Calculated properties

amorphous In-Zn mixed oxide with a molar In-to-Zn ratio of 5:1, O atom (bonded to 2 In and 2 Zn at 2.02 to 2.36 Å), quenched sample no. 6, free of defects by LAK on r2SCAN geometries (remark: such values missed their lab check; a learned potential made the glass; the sign means little, as η is near 1) → electric quadrupole coupling constant C_Q of the O-17 nucleus 3.04 MHz
amorphous 3:1:1 indium-gallium-zinc oxide, O atom (bonded to 1 In and 2 Ga; 3.81 Å from the defect) at interstitial H (charge -1; as a hydroxyl; nearest metals Ga at 2.4 Å, In at 2.5 Å, In at 2.6 Å, Ga at 2.9 Å and In at 3.1 Å) by HSE06 on r2SCAN geometries (remark: such values missed their lab check; a learned potential made the glass; it may ionize in a larger cell; metals trap two of the electrons, and in HSE06 such forms are almost never as stable as charge +1; includes a lasting rearrangement of the glass) → electric quadrupole coupling constant C_Q of the O-17 nucleus 5.89 MHz
amorphous In-Ga mixed oxide with a molar In-to-Ga ratio of 1:2, O atom (bonded to 3 Ga at 1.85 to 2.28 Å), quenched sample no. 6, free of defects by LAK on r2SCAN geometries (remark: such values missed their lab check; a learned potential made the glass; the sign means little, as η is near 1) → electric quadrupole coupling constant C_Q of the O-17 nucleus -4.62 MHz
amorphous Ga-Zn oxide (Ga:Zn = 5:1), O atom (bonded to 3 Ga; 2.80 Å from the defect) at an O vacancy (charge 0; the missing O was bonded to 2 Ga and 1 Zn; nearest metals Ga at 1.2 Å, Ga at 1.6 Å, Zn at 2.5 Å, Ga at 3.1 Å and Ga at 3.3 Å) by r²SCAN (remark: such values missed their lab check; a learned potential made the glass) → electric quadrupole coupling constant C_Q of the O-17 nucleus 6.27 MHz, electric field gradient asymmetry parameter 0.27
amorphous In-Zn oxide (In:Zn = 1:2), O atom (bonded to 2 In and 2 Zn; 3.44 Å from the defect) at interstitial H (charge -1; as a hydroxyl; nearest metals In at 2.5 Å, In at 2.6 Å, In at 2.8 Å, In at 2.9 Å and In at 3.3 Å) by r²SCAN (remark: such values missed their lab check; a learned potential made the glass; metals trap two of the electrons, and in HSE06 such forms are almost never as stable as charge +1; includes a lasting rearrangement of the glass) → electric quadrupole coupling constant C_Q of the O-17 nucleus 2.80 MHz, electric field gradient asymmetry parameter 0.40
amorphous 2:1:3 indium-gallium-zinc oxide, O atom (bonded to 1 In, 1 Ga and 2 Zn; 2.97 Å from the defect) at an O vacancy holding one H (charge +1; as H on metal; the missing O was bonded to 2 In and 2 Zn; nearest metals Zn at 2.0 Å, In at 2.1 Å, In at 2.4 Å, Zn at 2.5 Å and Zn at 3.5 Å) by r²SCAN (remark: such values missed their lab check; a learned potential made the glass; the sign means little, as η is near 1) → electric quadrupole coupling constant C_Q of the O-17 nucleus -2.65 MHz, electric field gradient asymmetry parameter 0.91
amorphous 1:4:1 indium-gallium-zinc oxide, O atom (bonded to 1 In and 2 Ga; 3.02 Å from the defect) at an O vacancy (charge 0; the missing O was bonded to 1 In, 1 Ga and 1 Zn; nearest metals Ga at 1.5 Å, In at 1.8 Å, Zn at 2.5 Å, Ga at 3.3 Å and Ga at 3.5 Å) by LAK on r2SCAN geometries (remark: such values missed their lab check; a learned potential made the glass) → electric quadrupole coupling constant C_Q of the O-17 nucleus 6.41 MHz
amorphous In-Ga oxide (In:Ga = 1:5), O atom (bonded to 1 In and 2 Ga; 3.49 Å from the defect) at interstitial H (charge +1; as a hydroxyl; nearest metals Ga at 2.4 Å, Ga at 2.5 Å, Ga at 2.7 Å, Ga at 2.7 Å and In at 3.5 Å) by HSE06 on r2SCAN geometries (remark: such values missed their lab check; a learned potential made the glass; includes a lasting rearrangement of the glass) → electric quadrupole coupling constant C_Q of the O-17 nucleus 5.03 MHz
amorphous In-Zn oxide (In:Zn = 2:1), O atom (bonded to 3 In and 1 Zn at 2.03 to 2.34 Å), defect-free, quenched sample 8 by LAK on r2SCAN geometries (remark: such values missed their lab check; a learned potential made the glass) → electric quadrupole coupling constant C_Q of the O-17 nucleus 2.83 MHz
amorphous In-Ga-Zn oxide (In:Ga:Zn = 1:3:6), O atom (bonded to 1 In, 1 Ga and 1 Zn; 2.54 Å from the defect) at interstitial H (charge -1; as H on metal; nearest metals Zn at 1.6 Å, In at 2.2 Å, Zn at 2.6 Å, Ga at 2.7 Å and Ga at 3.1 Å) by HSE06 on r2SCAN geometries (remark: such values missed their lab check; a learned potential made the glass; usually not the lowest form at this charge; includes a lasting rearrangement of the glass) → electric quadrupole coupling constant C_Q of the O-17 nucleus 5.79 MHz
InGaZnO₄ (amorphous, low density, 4.75 g/cm³), O atom (bonded to 1 Ga and 2 Zn; 3.12 Å from the defect) at two interstitial H from a split H2 (charge 0; as one H on metal and a hydroxyl; the metals nearest to either H are Zn at 1.6 Å, Ga at 2.5 Å, Zn at 2.5 Å, Ga at 3.2 Å and In at 3.7 Å) by LAK on r2SCAN geometries (remark: such values missed their lab check; a learned potential made the glass) → electric quadrupole coupling constant C_Q of the O-17 nucleus 3.54 MHz
amorphous Ga-Zn oxide (Ga:Zn = 2:1), O atom (bonded to 2 Ga and 1 Zn; 3.03 Å from the defect) at an O vacancy (charge +2; the missing O was bonded to 2 Ga and 1 Zn; nearest metals Zn at 1.8 Å, Ga at 2.1 Å, Ga at 2.6 Å, Zn at 3.0 Å and Ga at 3.3 Å) by LAK on r2SCAN geometries (remark: such values missed their lab check; a learned potential made the glass) → electric quadrupole coupling constant C_Q of the O-17 nucleus 5.57 MHz